First-principles data

Q: What does GGA-PBE give for SnGe2SiO8 (P2)?
A: The static relative permittivity is 16.0.

Task: estimate the WC result for an ordered NaTa0.5Nb0.5O3(11-20) slab (R-3) (5.5 Å slab).
Answer: E_vac − E_VBM 5.73 eV

Q: What does GGA-PBE give for a neutral vacant Hf site (Va_Hf) (6-fold site) in AlHf4N3 (P63/mmc) (48-atom supercell)?
A: The density of electronic states g(E) within roughly 0.4 eV on either side of the Fermi level is 0.269 states/eV per atom.

Task: estimate the GGA-PBEsol result for the (11-20) surface of Sn2CGe (P3m1) (5.9 Å film).
Answer: workfunction 4.11 eV

Q: What does r²SCAN give for a niobium(111) slab (3.8 Å slab)?
A: The calculated bandgap energy is 0.00 eV.
As measured, bulk Nb (Im-3m) has a band gap of 0 eV (a metal, no gap).

Task: estimate the LDA result for beta-silicon nitride.
Answer: calculated bandgap energy 4.17 eV
In the lab, Si3N4 (amorphous) shows a band gap of 5.0 eV (approximate value).

Task: estimate the GGA-PBE result for a neutral vacant I site (Va_I) (site 2 of 2) in thallium lead iodide (Cmcm) (30-atom supercell) (remark: doubtful: the moment doesn't fit the electron count, so bands are partly filled on this k-mesh).
Answer: net μ_spin per cell 0.500 μB and largest local spin magnetic moment μ_spin 0.054 μB

Q: What does MACE-MPA-0+D3(BJ) (machine-learned potential) give for ordered PbZr0.5Ti0.5O3 (Amm2)?
A: The formation energy is -2.56 eV atom⁻¹.

Task: estimate the r²SCAN result for Al2NP (P-4m2).
Answer: formation energy -0.95 eV atom⁻¹

Q: What does r²SCAN give for neutral interstitial Al (Al_i) in aluminum selenide (R3) (40-atom supercell) (remark: doubtful)?
A: The net μ_spin per cell is 1 μB.

Task: estimate the LDA result for an ordered Zr0.5Hf0.5O2(010) slab (Pmmn) (7.1 Å slab).
Answer: E_vac − E_VBM 6.07 eV

Q: What does LDA give for an Al2InSb3(11-20) slab (P3m1) (6.7 Å slab)?
A: The EA is 4.72 eV.

Task: estimate the MACE-MPA-0 (machine-learned potential) result for a WC-type vanadium nitride(11-20) slab (6.8 Å slab).
Answer: E_surf 2.11 J m-2

Task: estimate the GGA-PBE result for Mn substituting for Ni (Mn_Ni) (site 5 of 5) in Ni5Pt3Si8 (Pm) (1 of 10 replaced).
Answer: a-axis length 5.320 Å, b-axis length 3.452 Å, lattice parameter c 11.71 Å, avg. dopant–NN distance (10 neighbors) 2.545 Å and change in average atomic volume -0.144 %

Task: estimate the GGA-PBE result for a GaIrLi2(110) slab (F-43m) (8.4 Å slab) (remark: doubtful: it includes the strain energy of another functional's geometry).
Answer: E_surf 1.06 J m-2

Task: estimate the PET-OMAD-S (machine-learned potential) result for the (010) surface of Sn3Ge3SeS2Te3 (Cm) (18.6 Å film).
Answer: E_surf 0.36 J m-2

Task: estimate the PBE+D3(BJ) result for Bi2Sb2STe5 (Pm).
Answer: a-axis length 7.392 Å, b-axis length 4.271 Å, lattice parameter c 10.25 Å, ρ 7.020 g/cm3, average nearest-neighbor distance 2.944 Å and conventional unit cell angle β 103.1 degrees

Q: What does GGA-PBEsol give for AsGaIn2Sb2 (P3m1) (remark: without LO-TO splitting)?
A: The maximum zone-center phonon frequency (no LO-TO splitting) is 207 1/cm.

Task: estimate the SevenNet-l3i5 (machine-learned potential) result for CrFeTe2 (P-3m1) (remark: without LO-TO splitting).
Answer: maximum zone-center phonon frequency (no LO-TO splitting) 191 1/cm

Q: What does GGA-PBE give for a neutral S-on-Sb antisite (site 2 of 2) in Sb4S3Te3 (P-1) (30-atom cell, from the pure elements) (remark: doubtful: it includes the strain energy of another functional's geometry)?
A: The E_form is 1.39 eV.

Q: What does r²SCAN+D3(BJ) give for an ultrathin sheet of Bi2MnTe4 (R-3m) (1L)?
A: The average nearest-neighbor distance is 2.985 Å, the thickness between the outermost atoms is 10.87 Å and the a-axis length is 4.299 Å.

Task: estimate the LAK result for a CaC2-type barium peroxide(001) slab (10.1 Å slab).
Answer: calculated bandgap energy 2.98 eV

Task: estimate the MACE-MPA-0+D3(BJ) (machine-learned potential) result for a zinc oxide(11-20) slab (6.6 Å slab).
Answer: E_surf 1.24 J m-2

Q: What does PW91 give for Ge2Pb2ScTa (C2)?
A: The density of electronic states g(E) within roughly 0.4 eV on either side of the Fermi level is 0.481 states/eV per atom.

Q: What does LDA give for a neutral Si vacancy (next to 2 C) in Si2CGe (Pmm2) (32-atom cell)?
A: The density of electronic states g(E) within roughly 0.4 eV on either side of the Fermi level is 0.203 states/eV per atom.

Q: What does r²SCAN give for tetragonal cesium superoxide (I4/mmm)?
A: The density of electronic states g(E) within roughly 0.2 eV on either side of the Fermi level is 2.250 states/eV per atom and the average Fermi velocity is 0.830 10⁵ m/s.

Q: What does r²SCAN give for Hf2TiVO8 (C222) (remark: doubtful: it includes the strain energy of another functional's geometry)?
A: The ΔE_mix vs. C222 Ti3VO8 and C222 Hf3VO8 is 11.69 meV atom⁻¹.

Task: estimate the PET-OMAD-S (machine-learned potential) result for C6Nb3Ta2V (C2/m).
Answer: formation energy -0.61 eV atom⁻¹

Task: estimate the MACE-MPA-0 (machine-learned potential) result for Mn3CuAu2Sn2 (Amm2).
Answer: formation energy 0.06 eV atom⁻¹

Task: estimate the GGA-PBE result for an InK2Tl(110) slab (F-43m) (8.7 Å slab) (remark: doubtful).
Answer: density of electronic states g(E) within roughly 0.2 eV on either side of the Fermi level 0.638 states/eV per atom

Q: What does WC give for the (001) surface of TiGeSi (C2/c) (6.5 Å film)?
A: The workfunction is 4.02 eV.

Q: What does GGA-PBE give for ordered SrSe0.75S0.25 (Pm-3m)?
A: The average high-frequency dielectric constant is 5.051, the isotropically averaged refractive index n(λ → ∞) is 2.247 and the ne − no is 0.000.